gas-phase oxidative-addition pathway from IrCl(CO)3 + H2 to IrH2Cl(CO)3 by r2SCAN-D4//ωB97X-D3(BJ) (remark: the same calculation in ωB97M-V missed its lab check on transition metals' reaction enthalpies) → enthalpy change of the reaction at 298 K -22.9 kJ mol⁻¹
AlN, As_N, charge +1, spin 1/2, about C3v symmetry, nucleus: Al with 3 N at 1.85 to 1.86 Å and 1 As at 2.47 Å, 2.47 Å from the atom with the most spin by hybrid DFT (HSE06) (remark: the isotropic part lacks core polarization) → isotropic component of the aluminum-27 hyperfine interaction -32.6 MHz, ²⁷Al anisotropic hyperfine constant b (A∥ = a + 2b) 8.81 MHz
polar orthorhombic (Pca21) ZrO2 with Y on 6.25% of the cation sites and compensating vacancies on 1.56% of the O sites, (111) film at -3% biaxial strain, one quasi-random Zr30Y2O63 cell, uniform polarization reversal with the polar and spacer layers swapping roles by r2SCAN+rVV10 (remark: this method missed its lab check; real films switch at far lower fields) → theoretical intrinsic coercivity from the steepest slope of the polarization-reversal path, forward 10.7 MV/cm, intrinsic coercive field from the maximum slope of the switching path, backward 7.2 MV/cm
gas-phase HfCl(NH2)2⁺ production via e⁻ + HfCl(NH2)3 → HfCl(NH2)2⁺ + NH2 + 2e⁻ by CCSD(T)//ωB97X-D3(BJ) (remark: not checked against measurements) → thermochemical threshold at 0 K 11.07 eV
gas-phase reaction Al(CH3CH(CH2)CH3)2Br → Al(CH3CH(CH2)CH3)Br + CH3CH(CH2)CH3 by optB88-vdW//PBE0-D3(BJ) (remark: not checked against measurements) → reaction enthalpy Δ_rH at T = 298 K 303.0 kJ mol⁻¹
freestanding rutile-type TiO2 (P42/mnm) nanosheet with (101) faces and a thickness of 6 cation layers, at -2% biaxial strain, bare by r2SCAN+rVV10 (remark: this method missed its lab check) → interlayer relaxation between cation layers 1 and 2 relative to the bulk (numbered from the surface, averaged over both faces) -5.4 %, interlayer relaxation between cation layers 2 and 3 relative to the bulk (numbered from the surface, averaged over both faces) 3.2 %, interlayer relaxation between cation layers 3 and 4 relative to the bulk (numbered from the surface, averaged over both faces) -2.6 %
phosphorus on the indium site near the Al2O3/InP(001) interface (In-terminated InP), 0.9 Å into the InP from interface 1, the upper cation-terminated (001) face of InP against Al2O3, at a site bonded to 3 O + 2 P by DFT (r2SCAN) (remark: one site in one model; a charge may be bound only by the small cell; the same calculation in HSE06 missed its lab check) → spacing of the (q/q−1) and (q+1/q) charge transition levels, U_eff = ε(q/q−1) − ε(q+1/q), at q = -1 -0.19 eV
a-InZnO (In:Zn = 1:3), Zn atom (neighbours O at 2.00, 2.00, 2.02 and 2.06 Å; H at 1.84 Å; nearest metal Zn at 2.85 Å; 1.84 Å from the defect) at interstitial H (charge 0; as H on metal; nearest metals Zn at 1.7 Å, Zn at 1.8 Å, Zn at 2.8 Å, Zn at 2.9 Å and In at 2.9 Å) by HSE06 on r2SCAN geometries (remark: a learned potential made the glass; the structure isn't a minimum in HSE06; this form is never the stable one in HSE06) → s-like net spin within the atom's PAW radius -0.005 electrons, p-orbital spin population in the atom's PAW sphere 0.003 electrons, net spin of d character in the atom's projector augmented-wave sphere 0.038 electrons
Si(110), with one H on each top Si atom, after adsorbing 4.8 HCl per nm², 1.25 nm² cell by r2SCAN+rVV10 (remark: a rebuilt layer, which a real surface needn't reach) → q_Si from Bader analysis before modification, averaged over surface Si that will bond to 1 added H -0.01 e, ⟨q_Bader⟩ after modification, surface Si coordinated by 1 added H 0.68 e, avg. Si-Si back bond length, surface before modification, intact bonds, surface Si with 1 added H 2.353 Å, mean interatomic distance along intact Si–Si back bonds in the modified surface, for surface Si binding 1 added H 2.339 Å
clean CoO(100), reaction Co(hfac)2* + 2 H* (on O) → Co vacancy holding 2 H + Co(hfac)2(g) at a top Co atom (originally bonded to 5 O), 1.42 nm² cell by HSE06-D3(BJ)//r2SCAN+rVV10 (remark: not checked against measurements; a structure isn't fully relaxed; another spin state is close in energy; crowded by its periodic images) → E_des(etch product) 2.61 eV
V_O in a-In-Ga-Zn-O (In:Ga:Zn = 1:4:1), Fermi level at the conduction band minimum, against ½O2 by hybrid DFT (HSE06) (remark: a learned potential made the glass; not checked against measurements) → root-mean-square deviation of the formation energy from its site average, charge +2 0.67 eV
InAs [F-43m], Bi_As at the (111) intrinsic stacking fault, charge 0, relative to its site in the bulk by PBEsol on rescaled r2SCAN geometries (VASP) (remark: not checked against measurements) → relative defect energy ΔE at a hexagonal (h) site 0.4 Å from the fault mid-plane towards the anion-polar face -0.007 eV, E_seg (hexagonal stacking, 3.1 Å from the fault midplane toward the cation face) -0.005 eV
polar orthorhombic (Pca21) ZrO2 with La on 12.5% of the cation sites and compensating vacancies on 3.12% of the O sites, stress-free, one quasi-random Zr28La4O62 cell, single domain, axis 1 the long one and 3 along the polarization as counted from fluorite by r2SCAN+rVV10 (remark: not checked against measurements; the polar phase is strongly distorted) → C44 68 GPa, C55 59 GPa, C66 77 GPa
acetylacetone (enol) adsorbed on amorphous SiO2 with 4.1 F per nm², coverage 0.69 per nm², intact by r2SCAN+rVV10 (remark: one small patch, and a learned potential made the glass; the surface is metastable, as it has a lower form) → adsorption-induced deformation energy of the surface 0.03 eV, deformation energy of the adsorbate 0.01 eV, adsorbate-surface interaction energy relative to the deformed fragments -0.83 eV, non-local van der Waals contribution to the adsorption energy -0.50 eV
gaseous Co(acac)(cod), acac: acetylacetonato, cod: 1,5-cyclooctadiene by ωB97M-V//PBE0-D3(BJ) (remark: a ground state's spin is unsure) → ground-state spin multiplicity 3
Si dangling bond back-bonded to three O atoms near the interface of SiO2 on Si0.75Ge0.25(001) strained to Si, 3.6 Å into the amorphous SiO2 from interface 2, total charge 0, reaction: Si-Cl + H2O → Si-OH + HCl by hybrid DFT (HSE06) (remark: one path at one site in one model; not checked against measurements) → E_TS − [E(neutral passivated site) + E(H2O, gas)] 1.21 eV, energy of the final state with respect to the neutral passivated site alone and a free H2O molecule -0.13 eV
substrate-free alpha-Al2O3 film (R-3c corundum) with (10-10) orientation and 12 layers of cations, indexed on a 4.8 × 4.8 × 13.0 Å cell, with 6 HF taken up on each face per 62 Å² cell by r2SCAN+rVV10 (remark: not checked against measurements) → σ_surf along the 4.75 Å cell vector (tension-positive convention) -0.03 N/m, surface stress f_⊥ (perpendicular to the 4.75 Å cell edge, positive for tension) -2.61 N/m, shear surface stress abs(f_12) (axis 1 along the 4.75 Å lattice vector) 0.00 N/m
C [Fd-3m], Ti_C, in its lowest form at each charge by hybrid DFT (HSE06) → transition level ε(0/1-) measured from the VBM 4.20 eV, pressure coefficient of the (0/-1) transition level relative to the valence band maximum 8 meV/GPa, ∂(E_CBM − ε(0/-1))/∂P -3 meV/GPa
substrate-free 1L-InSe with one adsorbed O atom by hybrid DFT (HSE06) (remark: the same atoms are lower as another defect; not checked against measurements) → binding energy of the free neutral atom to the sheet (positive if bound) 2.61 eV
4H-SiC [P63mc], Y on C's site, 4H polytype, quasi-cubic (k) C site, charge +2, 1 unpaired electron, Y relaxed off the site by PBEsol (partly with r2SCAN force constants) + T-matrix (remark: not checked against measurements; the defect's scattering is probably a little low; a weak resonance can come from the cell's size; leaves out scattering by the defect's spin or reorientation; from a small supercell, whose images affect the defect strongly) → phonon-scattering resonance frequency f_res 2.6 THz
gas-phase formation of ZnHCl and SiH3SiH2Cl from ZnCl2 and Si2H6 via ligand exchange by PBE0-D3(BJ)//ωB97X-D3(BJ) (remark: not checked against measurements) → enthalpy change of the reaction at 298 K 25.2 kJ mol⁻¹
a-InZnO (In:Zn = 1:5), Zn atom (bonded to 4 O; 2.92 Å from the defect) at an O vacancy (charge 0; the missing O was bonded to 1 In and 3 Zn; nearest metals Zn at 1.7 Å, Zn at 1.8 Å, Zn at 2.1 Å, In at 2.2 Å and Zn at 2.9 Å) by DFT (r2SCAN) (remark: such values missed their lab check; a learned potential made the glass; it may ionize in a larger cell) → ⁶⁷Zn quadrupole coupling constant (C_Q) 26.1 MHz, quadrupolar asymmetry 0.86
RhCl2* dissociation to RhCl* + Cl* on Si/Rh(111) with 15.9 Si atoms/nm², 1.01 nm² cell by optB88-vdW//rev-vdW-DF2 (remark: the same calculation in rev-vdW-DF2 missed its lab check on clean surfaces' barriers; a bond is so stretched that an adsorbate may be little more than its pieces) → barrier height from the adsorbed reactant to the transition state 0.35 eV
magnesium-doped wurtzite ZnO (8.33% of cation sites), stress-free, one quasi-random Zn44Mg4O48 cell, uniform polarization reversal through the layered hexagonal structure by r2SCAN+rVV10 → cell volume per cation at the saddle point 22.36 Å3, c/a (TS) 1.294, theoretical band gap (at the transition state) 1.5 eV
gas-phase dissociative ionization e⁻ + GaCl(NMe3) → GaCl⁺ + NMe3 + 2 e⁻ by r2SCAN-D4//ωB97X-D3(BJ) (remark: not checked against measurements) → thermochemical threshold at 0 K 10.44 eV
amorphous HfO2 surface with an OH density of 6.7 nm⁻², reaction O-H* + Ru(EtCp)2 → O-Ru(EtCp)* + EtCpH (Ru(EtCp)2 = bis(ethylcyclopentadienyl)ruthenium) at a full inhibitor layer of 3-hexyne (bound by hexyne + H* → C6H11*; 2.5 per nm²), less one molecule per cell,, 1.19 nm² cell by rev-vdW-DF2//r2SCAN+rVV10 (remark: not checked against measurements; crowded by its periodic images; from a constrained structure, not a true saddle; one patch of a glass that a learned potential made) → barrier height measured from the adsorbed state 2.37 eV
adsorbate-free W(110), O atom (in CO; bonded to C) of reacted tricarbonyl(2,3-dimethylbutadiene)ruthenium (split into C8H10O2Ru (on W) and CO (on W)), coverage 0.88 per nm² by r2SCAN ΔSCF on r2SCAN+rVV10 geometries (remark: not checked against measurements; other products may be lower) → work-function-corrected O 1s binding-energy shift (φ of the adsorbate-free surface added) relative to C-bound O in the free Ru(dmbd)(CO)3 molecule -3.20 eV, initial-state part of the O 1s shift (relative to O bonded to C in gaseous Ru(dmbd)(CO)3, after adding the adsorbate-free surface's work function) -0.10 eV, final-state (screening) part of the O 1s shift (relative to O bonded to C in gaseous Ru(dmbd)(CO)3, after adding the adsorbate-free surface's work function) -3.10 eV
MoP [P-6m2], free-standing 2.39 nm thick (0001) film, 15 atomic layers, both faces Mo-terminated, 300 K, current along [11-20] by PBEsol on rescaled r2SCAN geometries (remark: not checked against measurements) → conductance per unit width in the ballistic limit (Fermi energy shifted by -0.2 eV) 19.2 G₀/nm, conductance per unit width in the ballistic limit (Fermi energy shifted by -0.1 eV) 19.4 G₀/nm, conductance per unit width in the ballistic limit (Fermi energy shifted by +0.1 eV) 18.0 G₀/nm, conductance per unit width in the ballistic limit (Fermi energy shifted by +0.2 eV) 17.1 G₀/nm
free pair of neutral titanium and niobium atoms, lowest electronic state found by scalar-relativistic r2SCAN → energy gap between the two lowest electronic configurations found at 0.25 Å 0.69 eV, energy gap between the two lowest electronic configurations found at 0.45 Å 0.77 eV, energy gap between the two lowest electronic configurations found at 1 Å 0.18 eV, energy gap between the two lowest electronic configurations found at 1.1 Å 0.51 eV, energy gap between the two lowest electronic configurations found at 1.4 Å 0.73 eV, energy gap between the two lowest electronic configurations found at 1.5 Å 0.19 eV
gas-phase reaction WCl5 + B(OH)(OSiH3)2 → W(OB(OSiH3)2)Cl4 + HCl, second reactant: a molecular model of boron's hydroxyl; surface modeled: silica by PW6B95-D3(BJ)//ωB97X-D3(BJ) (remark: not checked against measurements; strong spin-orbit coupling is left out) → ΔH‡ (298 K, doublet path, vs. separated reactants) 13.9 kJ mol⁻¹
HfAl [Cmcm], 0.2 at.% excess Al by RPBE + transition-state theory with r2SCAN vibrations (remark: the same calculation in r2SCAN missed its lab check on diffusion in compounds; a lower path may exist) → activation energy for net-transport (not tracer) diffusion of Hf along the a axis at 300 °C 3.62 eV, lg D of Hf parallel to a at 100 °C, mass-transport diffusivity rather than tracer diffusivity, D in cm² s⁻¹ -51.7, lg D of Hf parallel to a at 300 °C, mass-transport diffusivity rather than tracer diffusivity, D in cm² s⁻¹ -34.9, lg D of Hf parallel to a at 400 °C, mass-transport diffusivity rather than tracer diffusivity, D in cm² s⁻¹ -30.1
Pca2₁ HfO2 with Lu on 12.5% and Ta on 12.5% of the cation sites, stress-free, one quasi-random Hf24Lu4Ta4O64 cell, single domain, axis 1 the long one and 3 along the polarization as counted from fluorite by hybrid DFT (HSE06) (remark: not checked against measurements) → C11 342 GPa, C22 404 GPa, C33 395 GPa, C23 128 GPa, C13 96 GPa, C12 130 GPa